Computed values

Task: estimate the HISS result for an arsenic-for-niobium substitution in strontium aluminum niobate [No. 225] (1 out of 4).
Answer: computed largest gap near E_F 5.466 eV and computed E_gap (HOMO-LUMO) 5.466 eV

Task: estimate the r2SCAN+rVV10 result for FeLiCs2Cl6 [No. 225] (remark: not the ground state; doubtful).
Answer: CBM effective mass 3.78 m0